Simulation summary

crystal & space group & case & functional & result \\
\hline
Al$_{2}$TaNbO$_{8}$ & No. 8 & (100) plane strained biaxially by -2% & HSE06@PBE & calculated direct gap E$_{g}$,dir 5.942 eV \\
RuZn$_{7}$ & No. 225 & -1% axial strain in the [001] direction & DFT-r2SCAN & calculated E$_{g}$ 0.00 eV \\
Pt$_{2}$TeSe$_{6}$ & No. 162 & - & AM05 & volume 21.9 Å3/atom \\
NiAgSn$_{6}$ & No. 143 & - & DFT-r2SCAN & formation enthalpy 0.11 eV atom⁻¹ \\